Si0.5Ge0.5(100)-(2×1), with one H on each dimer atom, then modified (H replaced by F: 1.6 per nm²), recoil ejection of SiF from the surface, COM kick to SiF along the outward normal, 3 Si-Ge bonds to slab, group's Si at depth 1.53 Å from topmost atom, A_cell = 1.22 nm², T = 0 K | r²SCAN | mean length of its Si-Ge bonds to the surface (before the kick): 2.41 Å | Si-F bond length within the group (before the kick): 1.62 Å | total Bader charge of the group (before the kick): 0.24 e